* AlAs4BGa2 (No. 156): GFN1-xTB (tight binding) (remark: without LO-TO splitting) top optical phonon 598 cm⁻¹
* C2SiV (No. 156): PBE elastic constant C44 77.60 GPa, Poisson's ratio (Hill average) 0.286, longitudinal speed of sound in a polycrystal 9.381 km/s, transverse speed of sound in a polycrystal 5.137 km/s, elastic Debye temperature 766.8 K
* HfN2V (No. 123), spins ferromagnetic: PBEsol density of states within about 0.4 eV of the Fermi level 0.694 states/eV per atom, spin polarisation near the Fermi level 30.31 %, largest spin moment on one atom 0.764 μB
* HfO4V (No. 119), -3% biaxial strain in the (001) plane: PBE strain normal to the (001) plane 4.596 %